Calculated properties

Compound  Symmetry  Case  Theory  Remark  Result
GaN  P63mc  S replacing N at an edge-type threading dislocation with an a-type Burgers vector, Burgers vector 1/3⟨11-20⟩, line along [0001], glide plane (1-100), core structure: 8 ring, one defect per 10.4 Å of line  DFT (r2SCAN)  this method missed its lab check in Si; the clean core has a lower form, which was corrected for; the core shifts or is rebuilt, so it depends on the defects' spacing  binding energy to the dislocation (positive if they attract, Fermi level 0.5 eV above the valence band) 2.04 eV; binding energy to the dislocation (positive if they attract, Fermi level 2.03 eV above the valence band) 3.03 eV
gaseous Nb(NtBu)Br  -  name: bromo(tert-butylimido)niobium  G0W0@ωB97X-D3(BJ)//ωB97X-D3(BJ)  not checked against measurements  binding energy of occupied level 13 (counted from the highest, with levels of like energy grouped) 15.3 eV; binding energy of occupied level 14 (counted from the highest, with levels of like energy grouped) 17.6 eV; binding energy of occupied level 15 (counted from the highest, with levels of like energy grouped) 22.3 eV; binding energy of occupied level 16 (counted from the highest, with levels of like energy grouped) 22.6 eV; binding energy of occupied level 17 (counted from the highest, with levels of like energy grouped) 22.9 eV; binding energy of occupied level 18 (counted from the highest, with levels of like energy grouped) 26.6 eV
rock salt AlN with B on 4.17% of the cation sites and Lu on 4.17% of the cation sites  -  stress-free, one quasi-random Al44B2Lu2N48 cell  DFT (r2SCAN)  the same calculation in r2SCAN+rVV10 missed its lab check  energy relative to the wurtzite phase 377.0 meV per formula unit
MoI4* dissociation to MoI3* + I* on Zn/Mo(110) with 14.3 Zn atoms/nm²  -  1.12 nm² cell  optB88-vdW//rev-vdW-DF2  the same calculation in rev-vdW-DF2 missed its lab check on clean surfaces' barriers  activation barrier from the adsorbed reactant 0.32 eV; energy of the transition state relative to the gas-phase reactant -2.61 eV